Computed values

gaseous HfCp2Cl, name: chlorobis(cyclopentadienyl)hafnium; PBE0-D3(BJ)//ωB97X-D3(BJ) (remark: not checked against measurements); ionisation energy (vertical): 5.95 eV; first adiabatic ionization energy: 5.90 eV; electron affinity (vertical): 0.18 eV; adiabatic EA: 0.39 eV; vertical detachment energy (VDE) of the anion: 0.50 eV
gaseous Ni(PF3)3, name: tris(trifluorophosphine)nickel; r²SCAN-D4//ωB97X-D3(BJ) (remark: not checked against measurements; the double hybrid and the other functionals disagree); ionisation energy (vertical): 9.00 eV; first adiabatic ionization energy: 8.23 eV
gaseous SiF4, name: silicon tetrafluoride; CCSD(T)//ωB97X-D3(BJ); ionisation energy (vertical): 16.51 eV; first adiabatic ionization energy: 15.56 eV
gaseous MoCp2(OMe)2, name: bis(cyclopentadienyl)dimethoxomolybdenum; ωB97M-V//ωB97X-D3(BJ) (remark: not checked against measurements); ionisation energy (vertical): 6.35 eV; first adiabatic ionization energy: 5.99 eV